AlCu in Pm-3m, under biaxial strain of +0.8% in the (001) plane; HSE06; density of states within about 0.2 eV of the Fermi energy 0.292 states/eV per atom; avg. Fermi velocity vF 8.983 10⁵ m/s; half-trace of the in-plane stress tensor (compression negative) 0.428 GPa
AlB2-type hafnium diboride in P6/mmm, +3% axial strain along [11-20] at fixed cross-section; TM; density of states within about 0.2 eV of the Fermi energy 0.099 states/eV per atom; ΔE vs. the undeformed cell 16.30 meV/atom; uniaxial stress σ (positive in tension) 17.46 GPa
W2Nb in C2/m; AM05; density of states within about 0.2 eV of the Fermi energy 0.459 states/eV per atom
Cu5Sr in F-43m; mBEEF; density of states within about 0.2 eV of the Fermi energy 0.555 states/eV per atom
RuCs2ClBr5 in I4mm; optB88-vdW; density of states within about 0.2 eV of the Fermi energy 0.710 states/eV per atom; spin polarization P close to the Fermi level -99.93 %; largest on-site spin moment 1.386 μB
Mo2SnC in P-6m2, on the lattice of Mo2GaC; SCAN; density of states within about 0.2 eV of the Fermi energy 0.687 states/eV per atom; avg. Fermi velocity vF 4.716 10⁵ m/s
AlHfS in P4/nmm; r2SCAN; density of states within about 0.2 eV of the Fermi energy 0.298 states/eV per atom; unscreened plasma energy averaged over polarisation directions 4.487 eV; in-plane Drude plasma frequency 5.416 eV; intraband plasma frequency ωp (E ∥ c) 1.316 eV; product of resistivity and electron mean free path, averaged over directions 19.74 10⁻¹⁶ Ω m²; resistivity–mean free path product in the basal plane 14.15 10⁻¹⁶ Ω m²
PbTa2 in I4/mmm, under biaxial strain of -3.6% in the (110) plane; HSE06; density of states within about 0.2 eV of the Fermi energy 0.264 states/eV per atom; avg. Fermi velocity vF 6.288 10⁵ m/s; ΔE vs. the undeformed cell 61.65 meV/atom; half-trace of the in-plane stress tensor (compression negative) -15.52 GPa
AlB3P2Sb2 in Cmm2, at 6 GPa; MS1; density of states within about 0.2 eV of the Fermi energy 0.019 states/eV per atom
Bi2TeS in R3m; LDA; density of states within about 0.2 eV of the Fermi energy 0.434 states/eV per atom; avg. Fermi velocity vF 7.174 10⁵ m/s
Mg4RhCu in I422, +4.5% shear strain between [110] and [001]; OFR2; density of states within about 0.2 eV of the Fermi energy 0.254 states/eV per atom
CuNb2 in P21/m, same cell size and shape as V2Cu; r2SCAN; density of states within about 0.2 eV of the Fermi energy 0.501 states/eV per atom
GaRh6Mo in P4/mmm; LDA; density of states within about 0.2 eV of the Fermi energy 0.654 states/eV per atom
NiSc2Sb in Amm2; PBEsol; density of states within about 0.2 eV of the Fermi energy 0.645 states/eV per atom; avg. Fermi velocity vF 2.794 10⁵ m/s; Hill shear modulus 50.11 GPa; Young's modulus (Voigt–Reuss–Hill average) 128.2 GPa; Poisson's ratio νH in the Hill approximation 0.279; longitudinal wave velocity of the polycrystalline aggregate 5.329 km/s
TaZrZn in Cmme; TM; density of states within about 0.2 eV of the Fermi energy 0.921 states/eV per atom
YLaCd4 in F-43m; PBEsol; density of states within about 0.2 eV of the Fermi energy 0.836 states/eV per atom; unscreened plasma energy averaged over polarisation directions 3.590 eV; product of resistivity and electron mean free path, averaged over directions 16.59 10⁻¹⁶ Ω m²
MoHf3CN3 in Pm-3m; PBEsol+SOC; density of states within about 0.2 eV of the Fermi energy 0.460 states/eV per atom; largest on-site spin moment 0.682 μB; max. abs. orbital moment on a single atom 0.032 μB
Nb4B2SnTe in P-6m2; HSE06; density of states within about 0.2 eV of the Fermi energy 0.319 states/eV per atom
FeCoSb in P4/nmm; r2SCAN; density of states within about 0.2 eV of the Fermi energy 0.344 states/eV per atom; spin polarization P close to the Fermi level -8.86 %
Al2Sc6CN in Fm-3m, [111] axis strained uniaxially by +1.2%; r2SCAN; density of states within about 0.2 eV of the Fermi energy 0.319 states/eV per atom; ΔE vs. the undeformed cell 1.686 meV/atom; uniaxial stress σ (positive in tension) 2.529 GPa
Sc2RuZn2 in I4/mmm; rev-vdW-DF2; density of states within about 0.2 eV of the Fermi energy 0.337 states/eV per atom
Ag5H3F2 in C2/m; PBEsol; density of states within about 0.2 eV of the Fermi energy 0.091 states/eV per atom; Hill shear modulus 16.20 GPa; Young's modulus (Voigt–Reuss–Hill average) 45.93 GPa; Poisson's ratio νH in the Hill approximation 0.418; longitudinal wave velocity of the polycrystalline aggregate 3.709 km/s; vt (polycrystal) 1.395 km/s
molybdenum diarsenide in C2/m, relaxed from C2; LDA; density of states within about 0.2 eV of the Fermi energy 0.373 states/eV per atom
IrAgNiCo in Pmm2; r2SCAN; density of states within about 0.2 eV of the Fermi energy 0.907 states/eV per atom; avg. Fermi velocity vF 2.744 10⁵ m/s; spin polarization P close to the Fermi level -53.75 %; largest on-site spin moment 2.149 μB
Hf3Se2 in I4/mmm; rVV10; density of states within about 0.2 eV of the Fermi energy 0.333 states/eV per atom
TiTa2C3 in Immm; PBEsol; density of states within about 0.2 eV of the Fermi energy 0.300 states/eV per atom; unscreened plasma energy averaged over polarisation directions 6.700 eV; product of resistivity and electron mean free path, averaged over directions 8.693 10⁻¹⁶ Ω m²
MoMnTa8 in P-1, at a pressure of 10 GPa; PBEsol; density of states within about 0.2 eV of the Fermi energy 0.876 states/eV per atom
Fe2Ni in Cmmm; PBEsol; density of states within about 0.2 eV of the Fermi energy 1.073 states/eV per atom; spin polarization P close to the Fermi level -23.00 %; largest on-site spin moment 2.420 μB
PdGaO2 in P63/mmc; HSE06; density of states within about 0.2 eV of the Fermi energy 0.080 states/eV per atom
IrRh3 in Pm-3m, [001] axis strained uniaxially by -1.5%; LDA+SOC; density of states within about 0.2 eV of the Fermi energy 1.240 states/eV per atom; avg. Fermi velocity vF 4.881 10⁵ m/s
Pd2TaHf3 in P4mm; HSE06; density of states within about 0.2 eV of the Fermi energy 0.465 states/eV per atom
cubic ReO3 in Pm-3m, at 12 GPa; HSEsol; density of states within about 0.2 eV of the Fermi energy 0.169 states/eV per atom; avg. Fermi velocity vF 11.08 10⁵ m/s